Calculated properties

* bare Cu(111) surface, inhibitor layer of butyltrihydroxysilane (bound by Si(nBu)(OH)3 → SiC4H11O3* + ½ H2), lateral cell area: 1.48 nm²: optB88-vdW//r²SCAN+rVV10 (remark: r2SCAN+rVV10 missed its lab check on layers' densities and losses) saturation coverage (until sites run out or further molecules gain over 0.5 eV less than the first) 5.4 molecules per nm²
* H-covered Si(001)-2×1, reaction SiH3CH3(g) + H* → SiH2CH3* + H2(g) (exchange with a surface group; the two bonds swap partners) at a surface Ge atom next to Si, 2.36 nm² cell: transition-state theory on rev-vdW-DF2//r²SCAN+rVV10 (remark: not checked against measurements) log10 of the rate of crossing the barrier in s⁻¹ (from the gas at 1 Torr, per free site, 400 °C) -9.0, log10 of the rate of crossing the barrier in s⁻¹ (from the gas at 1 Torr, per free site, 600 °C) -6.0, log10 of the rate of crossing the barrier in s⁻¹ (from the gas at 1 Torr, per free site, 800 °C) -4.2, log10 of the rate of crossing the barrier in s⁻¹ (from the gas at 1 Torr, per free site, 1000 °C) -2.8, log10 of the rate constant of crossing the barrier in s⁻¹ (from the adsorbed state, 400 °C) -0.5, log10 of the rate constant of crossing the barrier in s⁻¹ (from the adsorbed state, 600 °C) 2.6